Computed values

1. Zn at the coincidence interface of Mo(110) with Ru(0001), one solute atom per 1.05 nm², matched at 15:16 surface cells, rotated by 24.7°, Ru strained by 3% and 0.9%: r²SCAN (remark: this method missed its lab check; an idealized interface, with no sites tried inside the Ru) Rice-Wang strengthening energy per solute atom (positive = strengthening, negative = embrittling), solute remaining on the Mo surface -0.55 eV, segregation-induced change in ideal work of fracture per unit area, solute ending up on the Mo fracture surface -0.08 J/m2
2. 4H-SiC, pair made of a titanium-on-silicon substitution and a phosphorus-on-carbon substitution, 4H polytype, charge 0, spin 1/2, on the quasi-cubic site of C and the quasi-cubic site of Si, about Cs symmetry, nucleus: Ti with 4 C at 1.97 to 2.40 Å, 1 P at 2.36 Å and 1 Si at 2.63 Å, part of the defect and with the most spin: PBEsol on HSE06 geometries (remark: not fully relaxed) net spin within the atom's Voronoi cell 0.535 electrons
3. fluorinated β-Ga<sub>2</sub>O<sub>3</sub>(010), θ(F) = 11.6 nm⁻², ligand transfer F* + SiF3Cl → Cl* + SiF4, which hands Cl to a top Ga atom (originally bonded to 3 F and 2 O), 1.37 nm² cell: ωB97M-V//r²SCAN+rVV10 (remark: not checked against measurements; the surface is metastable, as it has a lower form) energy of the deepest well located, relative to the separated reactants -1.60 eV
4. TiI4* dissociation into TiI3* and I* on Al-terminated Al3Ti(110) with 17.1 preadsorbed H atoms per nm², 1.4 nm² cell: harmonic transition-state theory on RPBE//rev-vdW-DF2 (remark: the surface itself rearranges; the layer rearranges into a higher form than its reference, and a lower one may exist; an adsorbed state may be short-lived; it may split as it lands; the search may have missed a lower arrangement of the layer; may be too fast, as any rise to the separated fragments isn't counted; the reactant is unbound in this method, so this means little) log10 k<sub>fwd</sub> (s⁻¹) at 200 °C 13.0, log10 k<sub>fwd</sub> (s⁻¹) at 300 °C 13.1, log10 k<sub>fwd</sub> (s⁻¹) at 400 °C 13.1
5. amorphous In-Ga-Zn oxide (In:Ga:Zn = 1:3:6), Ga atom (bonded to 4 O; 3.60 Å from the defect) at an O vacancy with one H 2.3 Å away (charge -1; as H on metal; the missing O was bonded to 1 Ga and 3 Zn; the metals nearest to the vacant site are Ga at 1.5 Å, Zn at 1.7 Å, Zn at 1.7 Å, Zn at 2.6 Å and In at 3.4 Å): r²SCAN (remark: such values missed their lab check; a learned potential made the glass; metals trap two of the electrons, and in HSE06 such forms are almost never as stable as charge +1) C_Q(⁷¹Ga) -11.8 MHz, η<sub>Q</sub> 0.80
6. cleavage of the Mo–O bond by aqueous OH⁻ in the MoO<sub>2</sub>(OH)-OMoO<sub>2</sub>OH cluster model of MoO<sub>3</sub>, 3 further explicit waters, etchant at 1 mol/L, hydrolysis: B3LYP-D4/C-PCM (remark: this method missed its lab check; the metal has fewer neighbors than in many solids, so may react far more easily than its film; the metal may hold too few waters; ωB97M-V's barriers on metals are below measured ones; forms with a further bridge, which can be much lower, were left out) rise in G at 25 °C evaluated between the same two points as the ωB97M-V barrier 24.9 kJ/mol
7. wurtzite ZnO (P6<sub>3</sub>mc), pair made of a silicon-on-zinc substitution and a silver-on-zinc substitution, charge +2, spin 1/2, about C1 symmetry, nucleus: Ag with 3 O at 2.06 to 2.13 Å, part of the defect and with the most spin: HSE net spin within the atom's Voronoi cell 0.417 electrons, s-projected spin magnetization within the atom's PAW sphere -0.005 electrons, p-projected spin magnetization within the atom's PAW sphere 0.005 electrons, integrated d spin density inside the atomic PAW sphere 0.399 electrons
8. cation-anion co-doped HfO<sub>2</sub> (Gd on 6.25% of metal sites, F on 3.12% of anion sites) in the antipolar orthorhombic Pbca phase, stress-free, one quasi-random Hf30Gd2O62F2 cell: r²SCAN+rVV10 average Bader charge per Gd atom 2.22 e, average Bader charge per Hf atom 2.73 e, average Bader charge per O atom -1.37 e, average Bader charge per F atom -0.82 e
9. a-InGaZnO<sub>4</sub> surface at a coverage of 6.9 OH/nm², band of the Zn-O stretch of O bonded to Ga, In and Zn (mixed with the In-O stretch of O bonded to Ga, In and Zn; skeletal bend at Ga bonded to five O; one mode per cell) at the reacting site before the step O-H* + O-ZnEt* → (O)2Zn* + C2H6 (earlier: ZnEt2 binds at O-H and loses Et as C2H6), 1.2 nm² cell: GGA-PBEsol (remark: such values missed their lab check in r2SCAN+rVV10; one small patch, and a learned potential made the glass) harmonic vibrational wavenumber ν̃ 678 cm-1
10. gas-phase TS for protolytic formation of Rh(CH<sub>3</sub>CH<sub>2</sub>O)F<sub>5</sub> from RhF<sub>6</sub> and CH<sub>3</sub>CH<sub>2</sub>OH with release of HF, doublet path, step 2 of 2: ωB97X-D3(BJ) (remark: spin-contaminated) rhodium–fluorine distance for the bond that the reaction cleaves 2.20 Å, Mayer bond order of the Rh–F bond broken in the reaction 0.28, hydrogen–oxygen distance for the bond that the reaction cleaves 2.11 Å, Mayer bond order of the H–O bond broken in the reaction 0.00, Rh–O separation for the bond created by the reaction 2.34 Å, rhodium-oxygen bond order from Mayer analysis for the bond that the reaction forms 0.33
11. amorphous InGaZnO_x (In/Ga/Zn molar ratio 5/1/3), O atom (bonded to 2 In and 2 Zn at 2.01 to 2.23 Å), defect-free, quenched sample 5: r²SCAN (remark: such values missed their lab check; a learned potential made the glass) ¹⁷O quadrupole coupling C_Q (eQV_zz/h) 2.91 MHz, η<sub>Q</sub> 0.37
12. Ni<sub>2</sub>Al<sub>3</sub> (P-3m1), cobalt diffusion via vacancies, on Al's site, paired with a vacancy of Al: PBEsol on r²SCAN geometries (remark: not checked against measurements; the host rearranges differently round the pair and the lone vacancy; in the lowest pair an atom of Ni has filled the Al vacancy and left its own site empty) solute–vacancy binding energy (positive = attractive) 0.54 eV